DFT results

CaBe2Ge2-type YIr2Si2, neutral iridium on the yttrium site (Ir_Y), supercell of 30 atoms by DFT-PBEsol → mean outward shift of the defect site's first shell of neighbours -0.036 Å, largest shift of a host atom 0.120 Å
trigonal Sr3NbAl2O9 (space group P-3m1, No. 164), neutral niobium on the aluminum site (Nb_Al), supercell of 45 atoms by DFT (r2SCAN) → mean outward shift of the defect site's first shell of neighbours 0.045 Å, largest shift of a host atom 0.129 Å
orthorhombic Mo2VReTe8 (space group Imm2, No. 44), neutral rhenium on the molybdenum site (Re_Mo), supercell of 24 atoms by r2SCAN+rVV10 (remark: doubtful) → mean outward shift of the defect site's first shell of neighbours -0.027 Å, largest shift of a host atom 0.105 Å
trigonal InGa2PAs2 (space group P3m1, No. 156), neutral indium vacancy (V_In) (site 1 of 2), supercell of 36 atoms by DFT (r2SCAN) → mean outward shift of the defect site's first shell of neighbours -0.422 Å, largest shift of a host atom 0.450 Å
cubic MgYHgTl (space group F-43m, No. 216), neutral thallium on the yttrium site (Tl_Y), supercell of 32 atoms by DFT (r2SCAN) → mean outward shift of the defect site's first shell of neighbours 0.012 Å, largest shift of a host atom 0.042 Å
Ti2Pt2SSe7 (space group P3m1), neutral Pt vacancy (site 2 of 2), 36-atom cell by r2SCAN+D3(BJ) → mean outward shift of the defect site's first shell of neighbours -0.197 Å, largest shift of a host atom 0.610 Å
monoclinic InGa4AlAs6 (space group Pm, No. 6), neutral indium vacancy (V_In), supercell of 48 atoms by DFT (r2SCAN) → mean outward shift of the defect site's first shell of neighbours -0.323 Å, largest shift of a host atom 0.449 Å
tetragonal MgZr3Pd12 (space group P4/mmm, No. 123), neutral palladium vacancy (V_Pd) (site 2 of 5), supercell of 32 atoms by DFT (r2SCAN) → mean outward shift of the defect site's first shell of neighbours -0.032 Å, largest shift of a host atom 0.052 Å
Sc2Ga2AlN5 (space group C2/m), neutral Sc-on-Ga antisite, 30-atom cell by hybrid DFT (HSE06) → mean outward shift of the defect site's first shell of neighbours 0.041 Å, largest shift of a host atom 0.063 Å
Au4In (space group C2/m), neutral In vacancy, 30-atom cell by DFT (r2SCAN) → mean outward shift of the defect site's first shell of neighbours -0.064 Å, largest shift of a host atom 0.099 Å
orthorhombic CsNa2H2F (space group Immm, No. 71), neutral fluorine vacancy (V_F), supercell of 30 atoms by DFT (r2SCAN) → mean outward shift of the defect site's first shell of neighbours 0.071 Å, largest shift of a host atom 0.162 Å
MgZrGa6 (space group P4/mmm), neutral Zr vacancy, 32-atom cell by DFT (r2SCAN) → mean outward shift of the defect site's first shell of neighbours -0.120 Å, largest shift of a host atom 0.136 Å